NiO2 (nickel(IV) oxide) (Pa-3, No. 205), (100)-oriented surface / DFT (r2SCAN) / surface energy 1.04 J m⁻²
YRhGa3Ge (101) surface (I4mm, No. 107) / DFT (r2SCAN) / surface energy 1.17 J m⁻²
AgAlTe2 (silver aluminum ditelluride) (I-42d, No. 122), (211)-oriented surface / DFT (r2SCAN) / surface energy 0.41 J m⁻²
Mn6Ga2N (P4/mmm), (100) surface / DFT (r2SCAN) / surface energy 1.30 J m⁻²
Ca2PI (10-14) surface (R-3m, No. 166) / r2SCAN+rVV10 / surface energy 0.55 J m⁻²
Ta4CoBe (P4/mcc), (310) surface, no spin / DFT (r2SCAN) / surface energy 2.94 J m⁻²
orthorhombic heptachromium tricarbide (111) surface, ISPIN = 1 / DFT (PBEsol) / surface energy 3.36 J m⁻²
Hg8Zn3FeTe12 (P1), (11-1) surface / r2SCAN+rVV10 (remark: may be polar) / surface energy 0.39 J m⁻²